First-principles data

r²SCAN with semicore states run on amorphous In-Ga-O with In:Ga = 3:1, O atom (bonded to 3 In at 2.07 to 2.15 Å), defect-free, quenched sample 4 (remark: such values missed their lab check; a learned potential made the glass) finished: oxygen-17 quadrupolar coupling C_Q = 4.98 MHz
r²SCAN ΔSCF on r²SCAN+rVV10 geometries run on bare monoclinic HfO2(-111), N atom (in C2H6N; bonded to 2 C, and to Hf of the surface) of the adsorbed product of the step Hf(NMe2)4 → Hf(NMe2)3* + NMe2*, coverage 0.76 per nm² (remark: its lab check passed, but had no case like this; the product may have lower forms) finished: binding energy Eb of the nitrogen 1s level with respect to the vacuum level of the surface without adsorbates (calibrated to one measured line) = 402.07 eV
HSE06 at r²SCAN's lattice run on α-quartz SiO2 (P3221), nitrogen on the oxygen site complexed with phosphorus on the silicon site (N_O–P_Si), charge 0, C1 symmetry finished: phosphorus–nitrogen bond distance in the defect center = 1.514 Å
transition-state theory on ωB97M(2)//PBE0-D3(BJ) run on the gas-phase reaction Nb(NtBu)(NEt2)3 + H2O → Nb(NtBu)(NEt2)2(OH) + HNEt2 (remark: not checked against measurements; the reactants first form a complex; the barrier from the reactants' complex may be much higher) finished: log10(k′/s⁻¹), with k′ the pseudo-first-order rate constant at 100 Pa co-reactant and 200 °C = 1.7, log10(k′/s⁻¹), with k′ the pseudo-first-order rate constant at 100 Pa co-reactant and 300 °C = 1.7, log10(k′/s⁻¹), with k′ the pseudo-first-order rate constant at 100 Pa co-reactant and 400 °C = 1.7
r2SCAN run on beta-Si3N4 (P63/m), C on Si's site next to interstitial H, net spin 0 μB at charge -1 and 1 μB at charge -2 (remark: it has rearranged away from the named sites; one charge is never the lowest (negative U); from an extrapolated curve; such values missed their lab check) finished: lattice relaxation energy in charge state -2, starting from the relaxed structure of charge state -1 = 2.13 eV
r²SCAN molecular dynamics run on clean Si(100)-p(2×2) (buckled dimers) + 10.2 Cl/nm², one impact of a neutral 25 eV Ar atom, incident along the normal, on a line that passes 1.95 Å from Cl 1.1 Å below the top and 1.75 Å from Si 4.3 Å below the top, slab at 0 K, depths below the host's highest atom, negative above it (remark: one trajectory, not a mean) finished: projectile kinetic energy at 452.4 fs = 2.49 eV
LAK run on H interstitial in an Mo(110)/amorphous Al2O3/Mo(110) stack, 2.7 Å inside the electrode from interface 1, 8.9×10¹³ per cm² (remark: one site in one model; not checked against measurements) finished: ΔEf at the gate-electrode Fermi level, H2 molecules as reference = 0.48 eV
PBEsol run on Ge (Fd-3m), in tension along [221], other stresses relaxed finished: true tensile stress at 1% strain = 1.27 GPa, true tensile stress at 2.5% strain = 3.05 GPa, true tensile stress at 5% strain = 5.78 GPa, true tensile stress at 7.5% strain = 7.94 GPa, true tensile stress at 10% strain = 9.65 GPa, true tensile stress at 12.5% strain = 11.0 GPa
HSE06 run on zinc blende Si0.5Ge0.5, vacancy on the silicon sublattice complexed with an interstitial fluorine atom (V_Si–F_i), an ordered alloy, net spin 1 μB at charge 0 and 2 μB at charge -1 (remark: the same atoms are lower as another defect; the spin is unsure; such barriers missed their lab check, and real ones can be far lower) finished: Eb (Marcus), electron capture, q = 0 = 0.19 eV, Marcus hole-capture barrier, q = -1 = 0.40 eV
r2SCAN run on amorphous InGaZnO4, Zn atom (neighbours O at 1.97, 2.09, 2.13 and 2.16 Å; H at 1.65 Å; nearest metal Zn at 3.03 Å; 1.65 Å from the defect) at an O vacancy holding one H (charge +1; as H on metal; the missing O was bonded to 2 Ga and 1 Zn; nearest metals Zn at 2.2 Å, Ga at 2.2 Å, Ga at 2.4 Å, Zn at 2.8 Å and Ga at 3.2 Å) (remark: such values missed their lab check; a learned potential made the glass) finished: QCC C_Q for Zn-67 = -7.8 MHz, quadrupolar asymmetry = 0.42
ωB97M-V//ωB97X-D3(BJ) run on the gas-phase dissociation TiMeCl2⁻ → TiCl2 + CH3⁻ (remark: not checked against measurements) finished: energy change on dissociation at 0 K = 4.03 eV
r2SCAN run on amorphous indium gallium zinc oxide (In:Ga:Zn = 2:1:1 in atomic ratio) with interstitial oxygen (remark: a learned potential made the glass; not checked against measurements, and a related check on crystals missed) finished: standard deviation over sites of the Fermi level at which charge states 0 and -2 have equal formation energy = 0.22 eV, standard deviation σ of the site-resolved (0/-2) charge-state transition levels referenced to the valence-band maximum = 0.21 eV